Simulation summary

formula	system	theory	remark	initial-state O 1s binding-energy shift from the perfect crystal (one atom 2.8 Å from the defect's centre, the lower in value of 2 sorts there) [eV]	initial-state O 1s binding-energy shift from the perfect crystal (one atom 2.8 Å from the defect's centre, the higher in value of 2 sorts there) [eV]	initial-state O 1s binding-energy shift from the perfect crystal (one atom 2.9 Å from the defect's centre) [eV]	initial-state O 1s binding-energy shift from the perfect crystal (one atom 3.0 Å from the defect's centre, the lower in value of 2 sorts there) [eV]	initial-state O 1s binding-energy shift from the perfect crystal (one atom 3.0 Å from the defect's centre, the higher in value of 2 sorts there) [eV]	initial-state O 1s binding-energy shift from the perfect crystal (one atom 3.1 Å from the defect's centre) [eV]
baddeleyite-type hafnium oxide	V_O-N_O associate, net charge -1, at the O lattice position having 4 Hf atoms 2.14 to 2.25 Å away	r2SCAN meta-GGA	such values missed their lab check	-0.39	-0.17	-0.14	-0.22	-0.07	-0.25